DFT results

Calculations on polar orthorhombic Hf₀.₅Zr₀.₅O₂ doped with 6.25% Y (cation-site basis) with both compensating (1.56%) and uncompensated (1.56%) vacancies on the O sites (stress-free, one quasi-random Hf15Zr15Y2O62 cell) with r2SCAN+rVV10 yield a density of 8.002 g/cm³ and an effective polar phonon frequency of 304 cm-1.

With rev-vdW-DF2, we obtain for coherently strained Ag on Pd(111) (remark: the same calculation in r2SCAN+rVV10 missed its lab check on wetting) an energy per atom to add monolayer 1 from the unstrained bulk metal (negative if it wets) of -0.29 eV, an energy per atom to add monolayer 2 from the unstrained bulk metal of 0.01 eV, an energy per atom to add monolayer 3 from the unstrained bulk metal of 0.07 eV, a change in surface energy from the first monolayer, against the bulk metal of -0.69 J/m², a binding energy per atom of the first monolayer against free atoms (positive if bound) of 3.05 eV and an energy per atom to bury the first monolayer under the substrate's top layer of 0.14 eV.

Calculations on Bi vacancy in freestanding monolayer BiOCl with HSE06 hybrid DFT (remark: the same atoms are lower as another defect; such values missed their lab check) yield a transition level above valence band (0/-1) of 0.90 eV, a transition level below conduction band (0/-1) of 2.87 eV and a transition level relative to the vacuum level (0/-1) of -7.28 eV.

Calculations on polar orthorhombic (Pca21) ZrO2 with Ge on 9.38% of the cation sites (stress-free, one quasi-random Zr29Ge3O64 cell) with DFT-LDA (remark: not checked against measurements; the polar phase is strongly distorted) yield a lattice constant a of 5.234 Å, a lattice constant b of 4.983 Å and a lattice constant c of 5.019 Å.